DFT results

Ruddlesden–Popper O7Sr3V2 (#139) | r2SCAN+U | enthalpy of formation -2.98 eV per atom
Ag2BGaS4 (#82), (110) facet | r2SCAN+rVV10 | surface energy per unit area 0.88 J/m2
SiSe (silicon monoselenide) (#53) | r2SCAN+rVV10 | calculated band gap 0.63 eV
Cd3S4Zn (#215) | hybrid DFT (HSE06) | κL along the highest-κL direction (BTE, HSE06, 300 K) 13.22 W/m·K
Cd2Na13 (#2), (101) facet | r2SCAN+rVV10 | vacuum work function 2.71 eV
As3Mg2PSi2 (#5), (210) facet | DFT (r2SCAN) | surface energy per unit area 0.79 J/m2
Hf5Pb2 (#63), (010) facet | r2SCAN+rVV10 | surface energy per unit area 1.09 J/m2
Pr4InGe3 (Pmm2) | DFT (r2SCAN) | enthalpy of formation -0.85 eV per atom
BiLa3O6 (#14), (210) facet | DFT (r2SCAN) | surface energy per unit area 0.60 J/m2
Ge2SbTe4 (#12) | r2SCAN+rVV10, from the Fermi surface | average plasma frequency 2.96 eV
SiSe2 (silicon diselenide) (#164) | Boltzmann equation in r2SCAN+rVV10 | fractional contribution of intermode tunnelling to κph at T = 300 K from the phonon Boltzmann equation in r2SCAN 0.69 % | lattice thermal conductivity anisotropy ratio κ_max/κ_min at 300 K (BTE, r2SCAN) 8.88 | lattice thermal conductivity along the least conductive direction at 300 K (dispersion-corrected r2SCAN) 2.177 W/m·K | mode-averaged phonon linewidth normalized by frequency at 300 K in r2SCAN with van der Waals corrections 2.4 % | mean κ_lat at T = 300 K obtained by solving the phonon Boltzmann equation with r2SCAN force constants 13.62 W/m·K
Ca3VO6 (Cmc21) | r2SCAN, with HSE06's ε∞ | max. k_t² 0.8 % | maximum longitudinal piezoelectric voltage coefficient 29.1 mV m/N | maximum energy harvesting figure of merit e31,f²/ε 0.8 GPa | maximum thickness-shear mode (TSM) coupling k² 0.7 %
B2CaIr3 (#191) | DFT (r2SCAN) | magnetic moment per atom 0.00 μB per atom
Mg2O5Te (#63), (010) facet | DFT (r2SCAN) | surface energy per unit area 0.90 J/m2
Bi2S2Te (#160) | HSE06+D3 | magnetic moment per atom 0.00 μB per atom
CaGaN (#129) | r2SCAN, from the Fermi surface | average plasma frequency 4.23 eV
F5PdTl2 (#123) | hybrid DFT (HSE06) | HSE06 birefringence at 193 nm 0.630 | HSE06 refractive index at 193 nm 2.62
MnNb (#221), (211) facet, treated as non-magnetic | DFT (r2SCAN) | surface energy per unit area 3.17 J/m2
GaSr2 (#12) | optB86b-vdW | cell volume per atom 38.9 Å³/atom
Hf3InN (#63) | DFT (r2SCAN) | mass per unit volume 12.47 g/cm³ | formation energy with respect to competing phases -32 meV atom⁻¹ | E_coh per atom 6.22 eV per atom | density of states at the Fermi level 0.41 per eV per atom
La2PtO4 (Cmce) | hybrid DFT (HSE06) | calculated smallest direct band-gap energy Eg,dir 1.95 eV
Cu2O2S2Sr2Zn (#139), (103) facet | r2SCAN+rVV10 | surface energy per unit area 0.93 J/m2
Cd4HgTe5 (#82) | r2SCAN, of the electrons alone, at long wavelengths | birefringence 0.001 | refractive index n 2.913
CsDyZnTe3 (Cmcm) | hybrid DFT (HSE06) (remark: 4f levels left out) | calculated smallest direct band-gap energy Eg,dir 2.09 eV; vs measured: band gap 2.12 eV (orthorhombic, approximate)